Simulation summary

hexagonal As<sub>2</sub>PdTi<sub>6</sub> (space group P-62m)
functional: r²SCAN
elastic constant (C11): 250 GPa
elastic constant (C12): 106 GPa
elastic constant (C13): 104 GPa
elastic constant (C33): 196 GPa
elastic constant (C44): 89.5 GPa

tetragonal AgAu<sub>6</sub>V (space group P4/mmm)
functional: r²SCAN
nearest neighbours (Au–Au): 2.87 Å
nearest neighbours (V–Au): 2.87 Å
nearest neighbours (Ag–Au): 2.90 Å

monoclinic Ir<sub>5</sub>Ti<sub>6</sub>Zn (space group C2/m)
functional: r²SCAN
volume: 14.9 Å³/atom

monoclinic PuRb<sub>2</sub>S<sub>4</sub>Y (space group P2/m)
functional: r2SCAN+rVV10 shifted to the HSE06 gap
refractive index at long wavelengths: 2.16
electronic permittivity: 4.66
refractive index at 589 nm: 2.31
birefringence at long wavelengths: 0.167
birefringence at 589 nm: 0.276
onset of direct absorption at 1 per μm: 2.32 eV

Pb(SeH)Br (space group C2/m)
functional: r2SCAN+rVV10
distance to the next valence band: 0.54 eV

orthorhombic Ba<sub>3</sub>InMg<sub>2</sub> (space group Cmmm)
functional: r²SCAN
absorption of a small sphere in water (400 to 700 nm): 31 μm²/μm³
absorption of a small sphere in water (700 to 1350 nm): 8.3 μm²/μm³

orthorhombic Se<sub>2</sub>SnY<sub>3</sub> (space group Immm)
functional: r2SCAN+rVV10
energy of formation: -1.71 eV/atom

triclinic CuF<sub>6</sub>Fr<sub>3</sub> (space group P-1)
functional: r²SCAN
distance to the next valence band of its spin: 0.00 eV

monoclinic Ag<sub>2</sub>AuCsTe<sub>2</sub> (space group C2/m)
functional: r2SCAN+rVV10
calculated least direct gap with spin-orbit coupling: 0.52 eV

Tl2DyScS4 (space group P2/m)
functional: r²SCAN
mean electron mass: 0.79 m_e

tetragonal Mg<sub>2</sub>RhZn<sub>6</sub> (space group P4<sub>2</sub>/mnm)
functional: r²SCAN
plasma frequency: 5.91 eV
rms Fermi velocity: 8.81 ×10⁵ m/s
resistivity times mean free path: 13.0 ×10⁻¹⁶ Ω m²
lowest plasma frequency: 5.62 eV
highest plasma frequency: 6.45 eV
resistivity times mean free path along best axis: 11.3 ×10⁻¹⁶ Ω m²

monoclinic CsCuTe (space group C2/m)
functional: r2SCAN + SOC
valence spin splitting: 0.00 meV
valence spin splitting coefficient α: 0.00 eV Å
conduction spin splitting: 0.00 meV
conduction spin splitting coefficient α: 0.00 eV Å

triclinic C<sub>16</sub>H<sub>22</sub>Fe<sub>3</sub>N<sub>2</sub>O<sub>20</sub>P<sub>4</sub> (space group P-1)
functional: r2SCAN+rVV10
electrons per atom (filled shells, N 2p): 2.6
band centre from the Fermi level (filled shells, N 2p): -8.55 eV
electrons per atom (filled shells, H 1s): 0.5
band centre from the Fermi level (filled shells, H 1s): -8.72 eV
electrons per atom (filled shells, Fe 3d): 6.2
band centre from the Fermi level (filled shells, Fe 3d): -3.55 eV

Tl2SrCrCl6 (space group P-1)
functional: r2SCAN+U+rVV10
band centre from the valence band top (filled shells, Cl 3p): -3.55 eV

BaIn2Sn2 (space group I4/mmm)
functional: r²SCAN
plasma frequency: 5.70 eV
rms Fermi velocity: 11.0 ×10⁵ m/s
resistivity times mean free path: 18.0 ×10⁻¹⁶ Ω m²
lowest plasma frequency: 2.09 eV
highest plasma frequency: 6.82 eV
resistivity times mean free path along best axis: 12.9 ×10⁻¹⁶ Ω m²

orthorhombic Al<sub>2</sub>InN<sub>3</sub> (space group Cmc2<sub>1</sub>)
functional: r²SCAN
mean Bader basin volume (In): 14.2 Å³
mean Bader basin volume (Al): 3.8 Å³
mean Bader basin volume (N): 16.4 Å³